DFT results

With r2SCAN, for the best-conducting or the mean polarisation, we obtain for Co6 Fe1 Mn1 (Amm2) (remark: above a zero of ε1 at 7.46 eV that is too damped to count) a lowest plasmon energy (best-conducting or mean polarization) of 15.51 eV.
With r2SCAN, for the best-conducting or the mean polarisation, we obtain for Mn1 Pd6 Ta1 (P4/mmm) (remark: above a zero of ε1 at 0.69 eV that is too damped to count) a lowest plasmon energy (best-conducting or mean polarization) of 9.01 eV.
With r2SCAN, for the best-conducting or the mean polarisation, we obtain for Pt5 Te4 (P21/c) (remark: above a zero of ε1 at 2.73 eV that is too damped to count) a lowest plasmon energy (best-conducting or mean polarization) of 17.88 eV.
With r2SCAN+rVV10, for the best-conducting or the mean polarisation, we obtain for Fe3Co7 (P4/mmm) (remark: above a zero of ε1 at 2.10 eV that is too damped to count) a lowest plasmon energy (best-conducting or mean polarization) of 15.70 eV.
With r2SCAN, for the best-conducting or the mean polarisation, we obtain for Al1 Cu1 Zr4 (I422) (remark: above a zero of ε1 at 0.12 eV that is too damped to count) a lowest plasmon energy (best-conducting or mean polarization) of 15.80 eV.
Calculations on V4W3Al (Pmmm) with r2SCAN, for the best-conducting or the mean polarisation (remark: above a zero of ε1 at 2.73 eV that is too damped to count) yield a lowest plasmon energy (best-conducting or mean polarization) of 22.85 eV.
With r2SCAN, for the best-conducting or the mean polarisation, we obtain for Co3 Ge1 U2 (P63/mmc) (remark: above a zero of ε1 at 0.70 eV that is too damped to count) a lowest plasmon energy (best-conducting or mean polarization) of 17.31 eV.
Calculations on Sm1 Sn12 Th3 (P4/mmm) with r2SCAN, for the best-conducting or the mean polarisation yield a lowest plasmon energy (best-conducting or mean polarization) of 14.64 eV.
With r2SCAN, for the best-conducting or the mean polarisation, we obtain for PbTaSe2 (P-6m2) (remark: above a zero of ε1 at 1.45 eV that is too damped to count) a lowest plasmon energy (best-conducting or mean polarization) of 17.94 eV.
Calculations on Cu2 Ge2 Y1 (I4/mmm) with r2SCAN, for the best-conducting or the mean polarisation (remark: above a zero of ε1 at 0.90 eV that is too damped to count) yield a lowest plasmon energy (best-conducting or mean polarization) of 15.96 eV.
Calculations on C3 Nb2 Ti2 (C2/m) with r2SCAN, for the best-conducting or the mean polarisation (remark: above a zero of ε1 at 0.80 eV that is too damped to count) yield a lowest plasmon energy (best-conducting or mean polarization) of 22.52 eV.
With r2SCAN+rVV10, for the best-conducting or the mean polarisation, we obtain for Ti3 W2 (P42/mnm) (remark: above a zero of ε1 at 0.74 eV that is too damped to count) a lowest plasmon energy (best-conducting or mean polarization) of 21.51 eV.
With r2SCAN, for the best-conducting or the mean polarisation, we obtain for C2 Ho1 Ta1 (R-3m) (remark: above a zero of ε1 at 0.61 eV that is too damped to count) a lowest plasmon energy (best-conducting or mean polarization) of 20.46 eV.
Calculations on BiRe2O6 (C2/c) with r2SCAN, for the best-conducting or the mean polarisation (remark: above a zero of ε1 at 1.42 eV that is too damped to count) yield a lowest plasmon energy (best-conducting or mean polarization) of 11.46 eV.
Calculations on N4 Y3 Zr2 (C2/m) with r2SCAN, for the best-conducting or the mean polarisation (remark: above a zero of ε1 at 1.63 eV that is too damped to count) yield a lowest plasmon energy (best-conducting or mean polarization) of 13.41 eV.
Calculations on Co7 Fe1 (Im-3m) with r2SCAN, for the best-conducting or the mean polarisation (remark: above a zero of ε1 at 2.00 eV that is too damped to count) yield a lowest plasmon energy (best-conducting or mean polarization) of 15.41 eV.